First-principles data

[r²SCAN] NaSr3BiO6 (R-3c, rhombohedral): energy separation between the two highest valence bands = 0.00 eV
[r²SCAN] BaHfGeO5 (C2/c, monoclinic): energy separation between the two highest valence bands = 0.03 eV